Simulation summary

When germanium-doped tetragonal ZrO<sub>2</sub> (P42/nmc) with 6.25% of cation sites taken by Ge and 1.56% of O sites empty without charge compensation (zero pressure, one Zr<sub>30</sub>Ge<sub>2</sub>O<sub>63</sub> SQS) is calculated with r2SCAN+rVV10 (remark: not checked against measurements), the average high-frequency dielectric constant ε<sub>∞</sub> is 5.12.
We ran DFT (PBEsol) on polar orthorhombic (Pca21) ZrO2 with Se on 6.25% of the anion sites (stress-free, Zr32O60Se4 cell) (remark: not checked against measurements) and found that its average high-frequency dielectric constant ε<sub>∞</sub> is 6.21.
When ZrO<sub>2</sub> with the monoclinic P21/c structure and dual cation substitution by Sc (6.25%) and V (6.25%) (zero pressure, one Zr<sub>28</sub>Sc<sub>2</sub>V<sub>2</sub>O<sub>64</sub> SQS) is calculated with HSE06 hybrid DFT (remark: not checked against measurements), the average high-frequency dielectric constant ε<sub>∞</sub> is 4.60.
When tetragonal (P42/nmc) ZrO<sub>2</sub> doped with 12.5 at.% Ce (cation basis) (ε<sub>xx</sub> = ε<sub>yy</sub> = 0% referred to the polar phase's (111) plane, this phase's own lowest-energy orientation, one SQS realization, Zr<sub>28</sub>Ce<sub>4</sub>O<sub>64</sub>) is calculated with r2SCAN meta-GGA (remark: not checked against measurements), the average high-frequency dielectric constant ε<sub>∞</sub> is 5.33.
When t-HfO<sub>2</sub>:Ca (P42/nmc) with 3.12% Ca on the cation sublattice and 1.56% charge-compensating V_O on the O sublattice (ε<sub>xx</sub> = ε<sub>yy</sub> = +3% referred to the polar phase's (111) plane, this phase's own lowest-energy orientation, one SQS realization, Hf<sub>31</sub>CaO<sub>63</sub>) is calculated with r2SCAN+rVV10 (remark: not checked against measurements; the tetragonal cell is distorted, and is tetragonal only on average), the average high-frequency dielectric constant ε<sub>∞</sub> is 4.67.
When monoclinic (P21/c) ZrO2 with Gd on 3.12% of the cation sites and Ta on 3.12% of the cation sites (stress-free, one quasi-random Zr30GdTaO64 cell) is calculated with DFT (PBEsol) (remark: not checked against measurements), the average high-frequency dielectric constant ε<sub>∞</sub> is 5.31.
When tetragonal (P42/nmc) ZrO<sub>2</sub> doped with 3.12 at.% Te (cation basis) (zero pressure, one Zr<sub>31</sub>TeO<sub>64</sub> SQS) is calculated with DFT (PBEsol) (remark: not checked against measurements), the average high-frequency dielectric constant ε<sub>∞</sub> is 5.70.
We ran r2SCAN+rVV10 on t-ZrO<sub>2</sub>:Tb (P42/nmc) with 6.25% Tb on the cation sublattice and 1.56% charge-compensating V_O on the O sublattice (zero pressure, one Zr<sub>30</sub>Tb<sub>2</sub>O<sub>63</sub> SQS) (remark: not checked against measurements) and found that its average high-frequency dielectric constant ε<sub>∞</sub> is 5.05.
We ran HSE06 hybrid DFT on Ta,N-codoped t-HfO<sub>2</sub> (P42/nmc) with 3.12% Ta on the cation sublattice and 1.56% N on the anion sublattice (zero pressure, one Hf<sub>31</sub>TaO<sub>63</sub>N SQS) (remark: not checked against measurements; the tetragonal cell is distorted, and is tetragonal only on average; the cell is held, and may deform if free) and found that its average high-frequency dielectric constant ε<sub>∞</sub> is 4.43.
We ran r2SCAN meta-GGA on HfO<sub>2</sub> (polar orthorhombic, No. 29) doped with Al and Ta on 3.12% and 3.12% of the cation sites respectively (zero pressure, one Hf<sub>30</sub>AlTaO<sub>64</sub> SQS) (remark: not checked against measurements) and found that its average high-frequency dielectric constant ε<sub>∞</sub> is 4.70.
We ran r2SCAN meta-GGA on t-ZrO<sub>2</sub>:Y (P42/nmc) with 12.5% Y on the cation sublattice and 3.12% charge-compensating V_O on the O sublattice (ε<sub>xx</sub> = ε<sub>yy</sub> = +2% referred to the polar phase's (001) plane, this phase's own lowest-energy orientation, one SQS realization, Zr<sub>28</sub>Y<sub>4</sub>O<sub>62</sub>) (remark: not checked against measurements; the tetragonal cell is distorted, and is tetragonal only on average) and found that its average high-frequency dielectric constant ε<sub>∞</sub> is 4.79.
When HfO<sub>2</sub> with the monoclinic P21/c structure and dual cation substitution by Ba (6.25%) and Mo (6.25%) (zero pressure, one Hf<sub>28</sub>Ba<sub>2</sub>Mo<sub>2</sub>O<sub>64</sub> SQS) is calculated with DFT (PBEsol) (remark: not checked against measurements), the average high-frequency dielectric constant ε<sub>∞</sub> is 5.18.
When t-Hf<sub>0.5</sub>Zr<sub>0.5</sub>O<sub>2</sub>:Er (P42/nmc) with 6.25% Er on the cation sublattice and 1.56% charge-compensating V_O on the O sublattice (ε<sub>xx</sub> = ε<sub>yy</sub> = +2% referred to the polar phase's (111) plane, this phase's own lowest-energy orientation, one SQS realization, Hf<sub>15</sub>Zr<sub>15</sub>Er<sub>2</sub>O<sub>63</sub>) is calculated with DFT (PBEsol) (remark: not checked against measurements; the tetragonal cell is distorted, and is tetragonal only on average), the average high-frequency dielectric constant ε<sub>∞</sub> is 5.25.
We ran r2SCAN+rVV10 on silicon-doped tetragonal Hf<sub>0.5</sub>Zr<sub>0.5</sub>O<sub>2</sub> (P42/nmc) with 3.12% of cation sites taken by Si and 1.56% of O sites empty without charge compensation (zero pressure, one Zr<sub>16</sub>Hf<sub>15</sub>SiO<sub>63</sub> SQS) (remark: not checked against measurements) and found that its average high-frequency dielectric constant ε<sub>∞</sub> is 5.07.
When tetragonal (P42/nmc) ZrO2 with Ge on 12.5% of the cation sites, with the dopants filling adjacent cation planes in turn, normal to the polar phase's a axis (stress-free, Zr28Ge4O64 cell) is calculated with r2SCAN meta-GGA (remark: not checked against measurements; the tetragonal cell is distorted, and is tetragonal only on average), the average high-frequency dielectric constant ε<sub>∞</sub> is 4.97.
We ran DFT-LDA on monoclinic (P21/c) HfO2 with Fe on 12.5% of the cation sites and compensating vacancies on 3.12% of the O sites (stress-free, one quasi-random Hf28Fe4O62 cell) (remark: not checked against measurements; the gap is narrow, which makes responses unsure) and found that its average high-frequency dielectric constant ε<sub>∞</sub> is 5.30.
When ZrO<sub>2</sub> with the monoclinic P21/c structure and dual cation substitution by Ca (3.12%) and Ta (6.25%) (zero pressure, one Zr<sub>29</sub>Ta<sub>2</sub>CaO<sub>64</sub> SQS) is calculated with HSE06 hybrid DFT (remark: not checked against measurements), the average high-frequency dielectric constant ε<sub>∞</sub> is 4.52.
When tetragonal HfO<sub>2</sub> (P42/nmc) whose cation sites are 6.25% La and 6.25% Al and whose O sites are 3.12% vacant for charge compensation (zero pressure, one Hf<sub>28</sub>La<sub>2</sub>Al<sub>2</sub>O<sub>62</sub> SQS) is calculated with r2SCAN+rVV10 (remark: not checked against measurements; the tetragonal cell is distorted, and is tetragonal only on average), the average high-frequency dielectric constant ε<sub>∞</sub> is 4.64.
When ZrO<sub>2</sub> with the monoclinic P21/c structure and dual cation substitution by Ca (3.12%) and Mo (3.12%) (zero pressure, one Zr<sub>30</sub>CaMoO<sub>64</sub> SQS) is calculated with r2SCAN meta-GGA (remark: not checked against measurements), the average high-frequency dielectric constant ε<sub>∞</sub> is 4.93.
When t-HfO<sub>2</sub>:Co (P42/nmc) with 6.25% Co on the cation sublattice and 3.12% charge-compensating V_O on the O sublattice (zero pressure, one Hf<sub>30</sub>Co<sub>2</sub>O<sub>62</sub> SQS) is calculated with DFT-LDA (remark: not checked against measurements; the tetragonal cell is distorted, and is tetragonal only on average; the gap is narrow, which makes responses unsure), the average high-frequency dielectric constant ε<sub>∞</sub> is 5.24.
We ran DFT (PBEsol) on Sc,H-codoped t-HfO<sub>2</sub> (P42/nmc) with 3.12% Sc on the cation sublattice and 1.56% H on the anion sublattice (zero pressure, one Hf<sub>31</sub>ScO<sub>63</sub>H SQS) (remark: not checked against measurements) and found that its average high-frequency dielectric constant ε<sub>∞</sub> is 5.20.
When tetragonal (P42/nmc) ZrO<sub>2</sub> doped with 6.25 at.% Ge (cation basis) (ε<sub>xx</sub> = ε<sub>yy</sub> = 0% referred to the polar phase's (001) plane, this phase's own lowest-energy orientation, one SQS realization, Zr<sub>30</sub>Ge<sub>2</sub>O<sub>64</sub>) is calculated with r2SCAN+rVV10 (remark: not checked against measurements), the average high-frequency dielectric constant ε<sub>∞</sub> is 4.99.
When monoclinic (P21/c) HfO2 with Be on 6.25% of the cation sites and compensating vacancies on 3.12% of the O sites (stress-free, one quasi-random Hf30Be2O62 cell) is calculated with DFT (PBEsol) (remark: not checked against measurements), the average high-frequency dielectric constant ε<sub>∞</sub> is 4.76.
We ran DFT (PBEsol) on t-ZrO<sub>2</sub>:Mg (P42/nmc) with 3.12% Mg on the cation sublattice and 1.56% charge-compensating V_O on the O sublattice (ε<sub>xx</sub> = ε<sub>yy</sub> = 0% referred to the polar phase's (001) plane, this phase's own lowest-energy orientation, one SQS realization, Zr<sub>31</sub>MgO<sub>63</sub>) (remark: not checked against measurements) and found that its average high-frequency dielectric constant ε<sub>∞</sub> is 5.46.
We ran r2SCAN+rVV10 on HfO<sub>2</sub> with the monoclinic P21/c structure and dual cation substitution by Y (3.12%) and Ta (3.12%) (zero pressure, one Hf<sub>30</sub>YTaO<sub>64</sub> SQS) (remark: not checked against measurements) and found that its average high-frequency dielectric constant ε<sub>∞</sub> is 4.60.
We ran r2SCAN meta-GGA on t-Hf<sub>0.5</sub>Zr<sub>0.5</sub>O<sub>2</sub>:Ca (P42/nmc) with 3.12% Ca on the cation sublattice and 1.56% charge-compensating V_O on the O sublattice (ε<sub>xx</sub> = ε<sub>yy</sub> = -3% referred to the polar phase's (111) plane, this phase's own lowest-energy orientation, one SQS realization, Zr<sub>16</sub>Hf<sub>15</sub>CaO<sub>63</sub>) (remark: not checked against measurements; the tetragonal cell is distorted, and is tetragonal only on average) and found that its average high-frequency dielectric constant ε<sub>∞</sub> is 4.68.
We ran DFT-LDA on HfO<sub>2</sub> (polar orthorhombic, No. 29) doped with La and Ta on 6.25% and 6.25% of the cation sites respectively (zero pressure, one Hf<sub>28</sub>La<sub>2</sub>Ta<sub>2</sub>O<sub>64</sub> SQS) (remark: not checked against measurements) and found that its average high-frequency dielectric constant ε<sub>∞</sub> is 5.23.
We ran HSE06 hybrid DFT on HfO<sub>2</sub> in the tetragonal P42/nmc phase with 3.12% lutetium and 3.12% niobium substitution on the cation sublattice (zero pressure, one Hf<sub>30</sub>LuNbO<sub>64</sub> SQS) (remark: not checked against measurements) and found that its average high-frequency dielectric constant ε<sub>∞</sub> is 4.48.
We ran r2SCAN+rVV10 on tetragonal Hf<sub>0.5</sub>Zr<sub>0.5</sub>O<sub>2</sub> (P42/nmc) whose cation sites are 6.25% Al and 3.12% Ge and whose O sites are 1.56% vacant for charge compensation (zero pressure, one Zr<sub>15</sub>Hf<sub>14</sub>Al<sub>2</sub>GeO<sub>63</sub> SQS) (remark: not checked against measurements; the tetragonal cell is distorted, and is tetragonal only on average) and found that its average high-frequency dielectric constant ε<sub>∞</sub> is 4.75.
We ran HSE06 hybrid DFT on Y–Sc co-doped polar o-phase ZrO<sub>2</sub> (Pca2_1) with Y on 3.12% and Sc on 3.12% of cation sites, compensated by vacancies on 1.56% of O sites (zero pressure, one Zr<sub>30</sub>YScO<sub>63</sub> SQS) (remark: not checked against measurements) and found that its average high-frequency dielectric constant ε<sub>∞</sub> is 4.61.
When ZrO<sub>2</sub> with the monoclinic P21/c structure and dual cation substitution by Ga (6.25%) and Ta (6.25%) (zero pressure, one Zr<sub>28</sub>Ga<sub>2</sub>Ta<sub>2</sub>O<sub>64</sub> SQS) is calculated with r2SCAN+rVV10 (remark: not checked against measurements), the average high-frequency dielectric constant ε<sub>∞</sub> is 4.89.
We ran r2SCAN meta-GGA on tetragonal ZrO<sub>2</sub> (P42/nmc) whose cation sites are 12.5% La and 6.25% Ce and whose O sites are 3.12% vacant for charge compensation (zero pressure, one Zr<sub>26</sub>La<sub>4</sub>Ce<sub>2</sub>O<sub>62</sub> SQS) (remark: not checked against measurements; the tetragonal cell is distorted, and is tetragonal only on average) and found that its average high-frequency dielectric constant ε<sub>∞</sub> is 5.08.